Simulation summary

Q: What does r2SCAN+rVV10 give for anatase TiO$_{2}$:Dy,H (1 Dy replacing Ti, 1 interstitial H, 16-formula-unit cell) (lowest-energy configuration found, zero stress, space group Pm) (remark: not checked against measurements)?
A: The average distance from Ti to its bonded neighbors is 1.944 Å, the ECoN(Ti) is 5.8, the average distance from Dy to its bonded neighbors is 2.180 Å, the ECoN(Dy) is 5.9, the average distance from H to its bonded neighbors is 0.972 Å and the ECoN(H) is 1.

Q: What does r2SCAN+rVV10 give for anatase TiO2 with 1 Dy for Ti and 1 Ta for Ti in 16 formula units (lowest arrangement found, stress-free, space group P1) (remark: not checked against measurements)?
A: The average distance from Ti to its bonded neighbors is 1.946 Å, the ECoN(Ti) is 5.8, the average distance from Dy to its bonded neighbors is 2.164 Å, the ECoN(Dy) is 5.8, the average distance from Ta to its bonded neighbors is 1.975 Å and the ECoN(Ta) is 5.9.

Q: What does r2SCAN+rVV10 give for a rutile cell of 16 TiO$_{2}$ formula units in which 1 Mg and 2 Sb occupy Ti sites (stress-free Cm structure, most stable atomic arrangement found) (remark: not checked against measurements; the rutile cell can't hold a distortion that may lower it; its symmetry isn't settled)?
A: The average distance from Ti to its bonded neighbors is 1.954 Å, the min. Ti bond length is 1.850 Å, the ECoN(Ti) is 5.9, the Δr$_{max}$(Ti) from the ideal site is 0.11 Å, the average distance from Sb to its bonded neighbors is 1.973 Å and the min. Sb bond length is 1.939 Å.

Task: estimate the r2SCAN+rVV10 result for α-PbO2-type TiO2 with 2 Sc for Ti and 1 W for Ti in 16 formula units (lowest arrangement found, stress-free, space group P1) (remark: not checked against measurements; the α-PbO2-type cell's phonons weren't tested).
Answer: average distance from Ti to its bonded neighbors 1.938 Å, ECoN(Ti) 5.4, average distance from W to its bonded neighbors 1.896 Å, ECoN(W) 5.6, average distance from Sc to its bonded neighbors 2.084 Å and ECoN(Sc) 5.9

Q: What does r2SCAN+rVV10 give for (Bi, F)-codoped TiO$_{2}$ in the α-PbO$_{2}$ structure (1 Bi_Ti + 1 F_O in 16 f.u.) (lowest-energy configuration found, zero stress, space group P1) (remark: not checked against measurements; the α-PbO2-type cell's phonons weren't tested)?
A: The average distance from Ti to its bonded neighbors is 1.938 Å, the ECoN(Ti) is 5.4, the average distance from Bi to its bonded neighbors is 2.266 Å and the ECoN(Bi) is 6.